Calculated properties

* Mg2CaSb2 (space group No. 164), ε_biax = +1.2% in the (10-10) plane: PBE0@PBE computed direct gap Eg,dir 2.674 eV